Formula; Space group; Case; Method; Remark; Result
phosphorus substituted for silicon at the (110) twin boundary in MnP-structured NiSi; -; number of solute atoms per unit GB area = 2.94 nm⁻²; PBEsol + Landauer transport; "the same calculation in r2SCAN missed its lab check on pure metals' clean boundaries; may not be converged"; "specific resistance added to the clean boundary's 0.040 fΩ m²; specific resistance 1.19 fΩ m²; mean electron reflection probability 42.3 %; Landauer conductance per area 0.3560 ×10¹⁵ S/m²"
m-phase ZrO2 (P21/c), Si dopant at 3.12% of cation sites, non-charge-compensated O vacancies at 3.12% of O sites; -; zero external stress, random alloy modelled by one Zr31SiO62 SQS; LDA; not checked against measurements; "shortest edge of the pseudocubic cell 5.081 Å; middle edge of the pseudocubic cell 5.166 Å; longest edge of the pseudocubic cell 5.235 Å"
free-standing GeO2(100) thin film (rutile, P42/mnm, 5 cation layers); -; before adsorption; r²SCAN+rVV10; not checked against measurements; "spacing between cation layers 1 and 2 (counted from the surface, mean of both faces) 2.201 Å; spacing between cation layers 2 and 3 (counted from the surface, mean of both faces) 2.208 Å"
amorphous In-Ga-Zn oxide (In:Ga:Zn = 5:1:6); -; "11 O atoms (those within 4 Å of the defect) at an O vacancy (charge 0; the missing O was bonded to 2 In and 2 Zn; nearest metals Zn at 2.1 Å, In at 2.3 Å, Zn at 2.3 Å, In at 2.5 Å and Zn at 2.9 Å)"; r²SCAN; "not checked against measurements; a learned potential made the glass; it may ionize in a larger cell"; mean initial-state O 1s binding-energy shift (relative to the same atoms without the defect) 0.30 eV
clean Ru(0001); -; "reaction C6H15O3Si* + H2O → Si(nPr)(OMe)3 + OH* at a full inhibitor layer of trimethoxy(propyl)silane (bound by Si(nPr)(OMe)3 → SiC6H15O3* + ½ H2; 1.9 per nm²), A = 1.57 nm², P = 10 Pa"; transition-state theory on r²SCAN+rVV10; this method missed its lab check on layers' densities and losses; "log10 of the rate constant of desorption of the gaseous product in s⁻¹ (250 °C) 8.6; log10 of the reaction probability per collision (250 °C) -9.3"
free-standing (100) slab of tetragonal (P42/nmc) HfO2 with 8 cation layers; -; indexed with a = 3.6 Å, b = 3.6 Å, c = 5.2 Å, clean slab biaxially strained by +1.5%; one-shot HSE06 on r²SCAN+rVV10 orbitals and geometries; not checked against measurements; energy of the equally strained crystal that it was cut from relative to the bulk monoclinic (P21/c) phase without strain 165.8 meV per cation
hydroxylated (101) face of α-cristobalite SiO2 with 4.9 OH nm⁻² present as single silanols; -; "gain peak (mostly the O-H stretch of hydrogen-bonded OH bonded to Si; the lower in wavenumber of 2 such) in the infrared difference spectrum (after less before, reacting groups only, field normal to the surface, 20 cm-1 line width) of the step O-H* + Hf(MeCp)2Me(OMe) → O-Hf(MeCp)2(OMe)* + CH4, A_cell = 1.6 nm²"; r²SCAN+rVV10; "not checked against measurements; the product may have lower forms"; infrared intensity gained (per cell, as that of one line of the same height) 53 km/mol
HfSiO4; I41/amd; interstitial Zn; r²SCAN; -; "Bader charge of the Zn atom (defect charge +2) 1.30 e; Bader charge of the Zn atom (defect charge 0) 1.29 e; Bader charge of the Zn atom (defect charge -2) 0.39 e"
amorphous InGaZnO4 film surface with an areal OH density of 6.9/nm²; -; "reaction O-H* + HfCl4 → O-HfCl3* + HCl at a full inhibitor layer of (dimethylamino)trimethylsilane (bound by SiMe3(NMe2) + H* → SiC3H9* + C2H7N; 3.4 per nm²), A = 1.16 nm², P = 10 Pa"; transition-state theory on HSE06-D3(BJ)//r²SCAN+rVV10; "not checked against measurements; a product has no bond to the surface, and might desorb; a surface atom is drawn up, over an unknown barrier; from a constrained structure, not a true saddle; one patch of a glass that a learned potential made; the slab has a lower form; the true top may be higher; with estimated vibrations"; "log10 of the net rate per site in s⁻¹, ignoring competing reactions (150 °C) -15.9; log10 of the net rate per site in s⁻¹, ignoring competing reactions (250 °C) -13.2; log10 of the net rate per site in s⁻¹, ignoring competing reactions (350 °C) -11.4"
transition state of the gas-phase reaction Ru(chd)(CO)2 + Si(OOH)(OSiH3)3 → RuH(OOSi(OSiH3)3)(chd)(CO)2; -; "singlet path; second reactant: a molecular model of a hydroperoxide; surface modeled: silica; chd: 1,3-cyclohexadiene"; ωB97X-D3(BJ); -; "H-O distance (breaking bond) 1.45 Å; H-O Mayer bond order (breaking bond) 0.24; Ru-H distance (forming bond) 1.61 Å; Ru-H Mayer bond order (forming bond) 0.59; Ru-O distance (forming bond) 2.18 Å; Ru-O Mayer bond order (forming bond) 0.38"
dissociation of Ru(CH3CH(CH2)CH3)Cl3* into Ru(CH3C(CH2)CH3)Cl3* and H* on Al-terminated RuAl(100); -; -; rev-vdW-DF2; this method puts whole depositions too far uphill; reaction energy (each species adsorbed separately) 0.01 eV
gaseous Zr(allyl)Cl3⁻; -; doublet, anion of: (allyl)trichlorozirconium; ωB97X-D3(BJ); -; "smallest Cl-Zr-allyl angle 106 degrees; largest Cl-Zr-allyl angle 118 degrees"